Task: estimate the DFT-LDA result for YAu2Al2 in I4/mmm.
Answer: calculated band gap 0.00 eV

Q: What does r2SCAN meta-GGA give for ordered CdSe0.2Te0.8 in R3m (-3% biaxial strain parallel to (0001))?
A: The energy relative to the unstrained cell is 14.43 meV/atom and the mean in-plane stress, positive in tension is -2.324 GPa.

Q: What does DFT (PBEsol) give for ordered Cs0.75Rb0.25NaSe0.5Te0.5 in I4mm?
A: The longitudinal speed of sound in a polycrystal is 2.783 km/s, the transverse speed of sound in a polycrystal is 1.529 km/s and the elastic Debye temperature is 154.9 K.

Q: What does HISS+SOC give for C1 Hf3 N2 in P-3m1?
A: The calculated band gap is 0.00 eV.

Task: estimate the r2SCAN meta-GGA result for Y6CoO12 in R-3 (remark: without LO-TO splitting).
Answer: top optical phonon 600 cm-1

Q: What does HISS give for Li1 Ru2 Si1 in Fm-3m (at the lattice parameters of LiCo2Si)?
A: The calculated band gap is 0.00 eV.

Q: What does rVV10 give for Hf1 Pt1 Se6 Sn1 in R3 (under an applied pressure of 4.5 GPa) (remark: without LO-TO splitting)?
A: The top optical phonon is 214 cm-1.

Q: What does DFT (PBEsol) give for Ag2 Al1 Y3 in P4/mmm?
A: The density of states within about 0.4 eV of the Fermi level is 0.755 states/eV per atom.

Task: estimate the r2SCAN meta-GGA result for Hf2CB in P4/nmm.
Answer: energy of formation -0.80 eV/atom

Task: estimate the rVV10 result for Ge1 Pt3 Se4 Te4 in Cm.
Answer: density of states within about 0.4 eV of the Fermi level 0.357 states/eV per atom, shear modulus (Hill average) 25.82 GPa, Young's modulus (Hill average) 66.12 GPa, highest zone-centre vibration of the computed cell 180.3 cm⁻¹, Poisson's ratio (Hill average) 0.281 and longitudinal speed of sound in a polycrystal 3.190 km/s

Task: estimate the r2SCAN meta-GGA result for Be3 Se1 Te3 Zn1 in Pm (-2% biaxial strain parallel to (100)).
Answer: energy relative to the unstrained cell 8.198 meV/atom and mean in-plane stress, positive in tension -2.992 GPa

Task: estimate the HISS result for As1 Bi2 N1 in P4/mmm.
Answer: bulk modulus 96 GPa

Q: What does DFT (PBEsol) give for Br3 I2 Nb1 Rb2 Se1 in Fmm2 (remark: doubtful)?
A: The mean electron mass is 1.00 m_e.

Task: estimate the DFT (PBEsol) result for Nb2 W3 in R-3m.
Answer: density of states within about 0.2 eV of the Fermi level 0.490 states/eV per atom, shear modulus (Hill average) 107.0 GPa, Young's modulus (Hill average) 283.2 GPa, elastic constant C11 402.0 GPa, elastic constant C12 190.6 GPa and elastic constant C13 205.8 GPa

Q: What does r2SCAN+SOC give for ordered Cd0.25Hg0.75Se0.5S0.25Te0.25 in Cm?
A: The volume is 29.6 Å³/atom.

Task: estimate the r2SCAN meta-GGA result for ZrNb3Al2C2 in P3m1.
Answer: resistivity from phonons at 300 K (in the basal plane) 23.44 μΩ cm, resistivity from phonons at 300 K (along c) 84.93 μΩ cm, electron-phonon coupling constant λ 0.389 and electrons' mean free path at 300 K 6.226 nm